DFT results

1. Ni$_3$CuO$_4$ (I4/mmm): r2SCAN+U (remark: the magnetic order is undecided) maximum atomic magnetic moment μ$_{max}$ 1.66 μ_B, net magnetization 0.00 T, Fermi-level spin polarization magnitude 0.00 %
2. Co6Ni9Ga (P-6m2): r²SCAN maximum atomic magnetic moment μ$_{max}$ 2.09 μ_B, net magnetization 1.17 T, Fermi-level spin polarization magnitude 64 %, energy of the lowest non-ferromagnetic order relative to the ferromagnetic state 56 meV per magnetic atom